Computed values

r2SCAN on r2SCAN+rVV10 geometries predicts that a free-standing (-111) film of 6 cation layers cut from monoclinic (P21/c) HfO2 (bare, doped with 2 In for Hf and 1 O vacancy per 44 Å² cell, dopants in the outermost cation layer) (remark: not checked against measurements) has a solution energy (taking up bixbyite In2O3 and giving off monoclinic HfO2) of 0.078 eV per In and a change in vacuum-level discontinuity on dopant incorporation (surface near the dopants minus remote surface) of -0.63 eV.